Simulation summary

| formula | symmetry | functional | atomic volume [A^3/atom] |
|---|---|---|---|
| RbKCa2F6 | No. 225 | DFT-PBE | 18.1 |